First-principles data

When Cl loss from Si2Cl6* to form SiCl2SiCl3* and Cl* on the Si-terminated (112) facet of tetragonal-phase MoSi2 already carrying 16.9 Si adatoms per nm² (1.24 nm² cell) is calculated with harmonic transition-state theory on RPBE//rev-vdW-DF2 (remark: the layer has a lower arrangement that the search missed; the surface itself rearranges; counts from the reactant's rearranged layer; DFT didn't follow the whole path; may be too fast, as any rise to the separated fragments isn't counted), the log10 of the reactive sticking coefficient at 300 °C is -16.3. When the lanthanum-vacancy pair (La_Hf–V_O) in hafnon (hafnium orthosilicate) (charge +2, spin 1/2, about C1 symmetry, nucleus: La with 7 O at 2.28 to 2.44 Å, part of the defect, 4.83 Å from the atom with the most spin) is calculated with r2SCAN on HSE06 geometries (remark: the defect's images may have set the spin's place), the atomic spin population (Voronoi partitioning) is 0.006 electrons. When the first intermediate in the aqueous cleavage of the Si-Ge bond of Si(GeH3)3-GeH3 (a cluster model of SiGe) by OH⁻ with N(CH3)4⁺ (3 further explicit waters, etchant at 1 mol/L, its parts already together, associative path; at this point: adduct) is calculated with B3LYP-D4/C-PCM, the distance between the central Si and the leaving Ge is 2.389 angstrom, the interatomic distance between Si and O in the new bond is 1.788 angstrom and the angle between the newly formed bond and the leaving-group bond is 101 °. When 1.3×10²¹ cm⁻³ Pb-doped SiC (polytype 4H, P63mc, Si-site dopant fraction 2.78%) (periodic array of neutral dopants, site beside 4 C (hexagonal), at the undoped r2SCAN lattice, site symmetry 3m, no spin-orbit coupling) is calculated with TASK on r2SCAN geometries (remark: not checked against measurements; another form is close in energy, and other methods may prefer it), the E_V(doped) − E_V(undoped) with the host cores aligned is 0.092 eV, the band-unfolding weight of the VBM state is 78 %, the Pb-projected weight of the valence-band edge is 6.1 %, the CBM energy of the doped crystal relative to the pristine CBM, after alignment at the host cores is 0.049 eV, the CBM spectral weight is 96 % and the CBM weight on Pb is 1.8 %.